Calculated properties

1. Ga for Si in plane 3 (site 2, with 4 Si as neighbours) at a contact of amorphous Ti0.50Si0.50 on Si, sample 1: r²SCAN (VASP, relaxed) dopant segregation energy referenced to the bulk -0.548 eV, change in electron Schottky barrier height 0.353 eV, volume change on adding the dopant -0.325 Å3
2. Ga for Si in plane 2 (site 1, with 2 Ge and 2 Si as neighbours) at a contact of amorphous Ti0.33(Si,Ge)0.67 on Si0.5Ge0.5, sample 2: PET-MAD (a learned potential, unrelaxed) dopant segregation energy referenced to the bulk 0.166 eV
3. substitutional Se on Si site 13 (6 Ti and 1 Si neighbors) in the film of the amorphous Ti0.50Si0.50/Si contact (sample 8): HSE06 with spin–orbit coupling dopant segregation energy referenced to the bulk -2.10 eV, change in electron Schottky barrier height 0.0394 eV
4. substitutional In on Ge site 4 (2 Ni and 2 Ge neighbors) in layer 1 of the a-Ni0.50Ge0.50/Ge interface (sample 3): PET-MAD (a learned potential, unrelaxed) dopant segregation energy referenced to the bulk 0.0102 eV
5. S for Si in plane 4 (site 1, with 4 Si as neighbours) at a contact of amorphous Ti0.50Si0.50 on Si, wide sample 9: HSE06 with spin–orbit coupling dopant segregation energy referenced to the bulk -0.46 eV, change in electron Schottky barrier height -0.557 eV
6. Sb-doped a-Ti0.50(Si,Ge)0.50/Si0.5Ge0.5 contact sample 16 (dopant on Si site 1, plane 3, coordination: 2 Ge + 2 Si): r²SCAN (VASP, relaxed) dopant segregation energy referenced to the bulk -1.08 eV, change in electron Schottky barrier height -0.428 eV, volume change on adding the dopant 7.75 Å3
7. P substituting for Si in plane 5 (site 8, 4 Si neighbors) at the a-Ti0.50Si0.50/Si interface, wide sample 1: r²SCAN (VASP, relaxed) dopant segregation energy referenced to the bulk -0.204 eV, change in electron Schottky barrier height -0.348 eV, volume change on adding the dopant -3.51 Å3
8. P for Si in the film (site 2, with 5 Ti and 2 Ge as neighbours) at a contact of amorphous Ti0.62(Si,Ge)0.38 on Si0.5Ge0.5, sample 1: PET-MAD (a learned potential, unrelaxed) dopant segregation energy referenced to the bulk -0.992 eV